Simulation summary

The reaction W-O + H2S → W-SH + H-O of one molecule with one W-O bond in non-crystalline WO$_3$ (at the top of the barrier, for one 1.94 Å bond picked for a low TS, first shell of attacked W: 5 O, of leaving O: 2 W, angle at that O: 105°) was studied in r²SCAN+rVV10 (remark: a learned potential made the glass; other bonds change too; its cells are open ones, with large voids; the attacked bond doesn't fully break), where its imaginary wavenumber ν̃‡ with the spectator glass atoms fixed equals 962 1/cm, its distance of the departing oxygen atom from the attacked tungsten atom equals 2.15 Å, its d(W–S) between the attacked atom and the S from the molecule equals 2.55 Å, its distance between the attacking molecule's sulfur and the transferring hydrogen equals 1.60 Å and its distance between the leaving O and the transferred H equals 1.23 Å.
The reaction Si-O + NH3 → Si-NH2 + H-O of one molecule with one Si-O bond in densified vitreous SiO$_2$ (at the TS for cleavage of one typical Si–O bond (length 1.61 Å, Si–O–Si angle 148°, Si center bound to 4 O, departing O to 2 Si)) was studied in r²SCAN+rVV10 (remark: the glass is a bond-switching model; a higher saddle may lie on the way), where its imaginary wavenumber ν̃‡ with the spectator glass atoms fixed equals 132 1/cm, its distance of the departing oxygen atom from the attacked silicon atom equals 2.22 Å, its d(Si–N) between the attacked atom and the N from the molecule equals 1.81 Å, its distance between the attacking molecule's nitrogen and the transferring hydrogen equals 1.51 Å and its distance between the leaving O and the transferred H equals 1.05 Å.
The reaction As-As + HF → As-F + H-As of one molecule with one As-As bond in non-crystalline As$_2$Se$_3$ (at one 2.46 Å bond picked as typical, with the attacked As bonded to 2 Se and 1 As, and the leaving As to 2 Se and 1 As at angles of 88° and 105° to the bond, at the transition state) was studied in r²SCAN+rVV10 (remark: a learned potential made the glass; the highest of 2 saddles), where its imaginary wavenumber ν̃‡ with the spectator glass atoms fixed equals 975 1/cm, its distance between the attacked and leaving As atoms equals 2.44 Å, its d(As–F) between the attacked atom and the F from the molecule equals 2.35 Å, its distance between the attacking molecule's fluorine and the transferring hydrogen equals 1.48 Å and its distance between the leaving As and the transferred H equals 1.60 Å.
Within r²SCAN+rVV10, the reaction Si-H + HCl → Si-Cl + H2 of one molecule with one Si-H bond in silicon-rich hydrogenated amorphous silicon nitride (SiN:H) with 13% H (modelled as Si52N56H16) (at one 1.49 Å bond picked as typical, with the attacked Si bonded to 1 H, 1 N and 2 Si, and the leaving H to 1 Si, at the transition state) (remark: the glass is a bond-switching model) is found to have an imaginary wavenumber ν̃‡ with the spectator glass atoms fixed of 269 1/cm, a distance of the departing hydrogen atom from the attacked silicon atom of 1.81 Å, a d(Si–Cl) between the attacked atom and the Cl from the molecule of 2.87 Å, a distance between the attacking molecule's chlorine and the transferring hydrogen of 2.07 Å and a H···H separation (leaving atom to transferred atom) of 0.81 Å.